DFT-r2SCAN predicts that Ni-doped Σ7 (321)[1̄11] symmetric tilt grain boundary in bcc Mo (substituting for Mo 2.0 Å from the boundary plane, one solute atom per 0.93 nm²) (remark: this method missed its lab check) has a segregation energy from a substitutional site in bulk Mo (negative if bound) of -0.56 eV.